DFT results

Crystal & Symmetry & Case & Functional & Remark & Result & experimental value \\
\hline
trigonal CrMn$_3$Te$_4$ & P$\bar{3}$m1, trigonal & - & PBE & not the ground state & density of states within about 0.2 eV of the Fermi energy 0.868 states/eV per atom; spin polarization around the Fermi energy -15.03 %; largest atomic spin magnetic moment 3.524 μ_B & - \\
monoclinic Pb$_2$SnSTe$_2$ & Cm, monoclinic & - & PBEsol & - & heat of formation -0.36 eV per atom & - \\
α-nickel monosulfide (11$\bar{2}$0) surface & - & d$_{slab}$ = 6.8 Å & LDA & - & electron work function 5.26 eV & - \\
tetragonal niobium phosphide (NbP) & I4$_1$md, tetragonal & (110)-oriented surface, d$_{slab}$ = 4.7 Å & LDA & - & ⟨d$_{NN}$⟩ 2.469 angstrom; height difference between the highest and lowest nuclei in the film 3.739 angstrom; shortest interatomic distance 2.438 angstrom & - \\
epsilon-gallium(II) telluride & - & nanosheet, layer count 1 & PET-OMat-S+D3(BJ) (machine-learned potential) & - & heat of formation -0.24 eV per atom & - \\
L10 FeNi & - & - & LDA & - & density of states within about 0.4 eV of the Fermi energy 0.972 states/eV per atom; spin polarization around the Fermi energy -14.76 %; largest atomic spin magnetic moment 2.405 μ_B & Fe0.5Ni0.5 (alloy, Fm-3m): ordered moment 2.6 μB (for Fe, neutron diffraction and magnetometry) \\
orthorhombic Hf$_3$SiO$_8$ & Immm, orthorhombic & - & LAK & doubtful: it includes the strain energy of another functional's geometry & E$_{mix}$ (ref. SiO$_2$ and HfO$_2$, both P42/mnm) 119.4 meV per atom & - \\
MgAuF3 & Pm-3m & - & r2SCAN & - & calculated VBM–CBM gap 0.39 eV & - \\
RbAsF6 & R-3 & (11-20) surface, 11.7 Å film & HSE03 & - & CBM depth below vacuum 3.97 eV & - \\
monoclinic Ti$_2$GeSi$_3$ & C2, monoclinic & - & PBE & - & a-axis lattice constant 4.875 angstrom; lattice parameter b 8.369 angstrom; lattice constant c 4.956 angstrom; density 4.761 g/cm³; ⟨d$_{NN}$⟩ 2.570 angstrom; ∠(a, c) of the conventional cell 119.4 ° & - \\
tetragonal yttrium tetraboride (YB$_4$) & P4/mbm, tetragonal & (100)-oriented surface, d$_{slab}$ = 10.5 Å & LDA & - & electron work function 4.02 eV & YB4 (phase not stated): work function 3.45 eV (1890 K, effective work function, approximate, thermionic emission) \\
wurtzite aluminium phosphide (11$\bar{2}$0) surface & P6$_3$mc, hexagonal & d$_{slab}$ = 5.8 Å & HSE06 & - & CBM depth below vacuum 4.26 eV & - \\
tetragonal CdPbO$_2$ & P4mm, tetragonal & - & rev-vdW-DF2 & - & calculated VBM–CBM gap 1.42 eV & - \\
hexagonal diamond Sn & P63/mmc & - & r2SCAN+SOC & - & density of states within about 0.2 eV of the Fermi energy 0.029 states/eV per atom & - \\
GeSc2SeTe3 & Imm2 & (010) surface, 8.7 Å film & PBEsol & - & calculated VBM–CBM gap 0.26 eV & - \\
tetragonal GeSi$_3$O$_8$ & P$\bar{4}$, tetragonal & boron-for-silicon substitution (site 1 of 2), sublattice concentration 1/6 & HSE06@PBE & - & calculated widest band gap in the vicinity of the Fermi level 4.625 eV; calculated HOMO-LUMO gap 1.978 eV; total spin moment m$_s$ of the cell 1 μ_B; largest atomic spin magnetic moment 0.271 μ_B & - \\
ScGaAlN3 & Imm2 & (010) surface, 6.6 Å film & LDA & - & calculated VBM–CBM gap 1.82 eV & - \\
tetragonal LiMnAs (100) surface & P4/nmm, tetragonal & d$_{slab}$ = 9.6 Å & LDA & not the ground state & density of states within about 0.2 eV of the Fermi energy 0.594 states/eV per atom; spin polarization around the Fermi energy -28.90 %; largest atomic spin magnetic moment 2.753 μ_B & - \\
triclinic Li$_8$BC$_7$ & P$\bar{1}$, triclinic & middle impurity pair & r2SCAN & - & energy of the pair relative to the two isolated defects -3.725 eV & - \\
rhombohedral Li$_2$Si & R$\bar{3}$m, rhombohedral & neutral silicon vacancy defect, 24-site supercell & PBE & - & density of states within about 0.4 eV of the Fermi energy 0.265 states/eV per atom & - \\
w-BN & P63mc & (10-10) surface, 6.6 Å film & PBEsol & - & E$_{vac}$ − E$_{VBM}$ 5.79 eV & - \\
hexagonal Au$_2$AgSn & P$\bar{6}$m2, hexagonal & - & PBEsol+D3(BJ) & - & calculated VBM–CBM gap 0.00 eV & - \\
monoclinic Mg$_2$Cd$_2$ZnHgTe$_6$ & C2, monoclinic & bismuth-for-cadmium substitution (site 1 of 2), sublattice concentration 1/6 & r2SCAN+D3(BJ)-ATM & - & calculated widest band gap in the vicinity of the Fermi level 1.098 eV; calculated HOMO-LUMO gap 0.000 eV & - \\
triclinic SiGe$_3$N$_4$O$_2$ & P1, triclinic & - & LDA & - & m$_e$* 0.41 m₀ & - \\
monoclinic SrCaN & P2/m, monoclinic & - & r2SCAN & - & mean atomic volume 27.0 Å³ per atom & - \\
trigonal GeSSe & P3m1, trigonal & phosphorus-for-sulfur substitution (site 1 of 2), 5.56% P substitution & PBE+D3(BJ) & - & density of states within about 0.4 eV of the Fermi energy 0.244 states/eV per atom & - \\
VGaO3 & R-3 & - & AM05 & - & largest atomic spin magnetic moment 1.792 μ_B & - \\
trigonal Hf$_5$NbC$_2$N$_4$ & P$\bar{3}$m1, trigonal & - & PBE & - & density of states within about 0.4 eV of the Fermi energy 0.298 states/eV per atom & - \\
tetragonal SrCu$_2$Sb$_2$ (100) surface & P4/nmm, tetragonal & d$_{slab}$ = 4.5 Å & PBEsol & - & density of states within about 0.2 eV of the Fermi energy 0.438 states/eV per atom & - \\
B1 aluminum arsenide & - & neutral arsenic-on-aluminum antisite defect, 54-site supercell & LAK & doubtful & density of states within about 0.4 eV of the Fermi energy 0.298 states/eV per atom & - \\
monoclinic Hf$_2$ZrS$_2$Se$_4$ & Cm, monoclinic & - & PBE+D3(BJ) & doubtful & m$_e$* 0.47 m₀ & - \\
ZrTiC2 & R-3m & (11-20) surface, 6.4 Å film & PET-OMAD-S (machine-learned potential) & - & specific surface energy 3.37 J/m2 & - \\